Formula, Space group, Case, Theory, Spin polarization ratio near the Fermi energy [%], Maximum local spin moment [Bohr magnetons]
CoCu₂Al₄(11-20), "R-3m, #166", 4.1-Å-thick slab, r2SCAN, 3.45, 1.790